First-principles data

r2SCAN+rVV10 gives Sc2Ni2Ge3 in Cmcm a density of states within about 0.4 eV of the Fermi level of 0.434 states/eV per atom.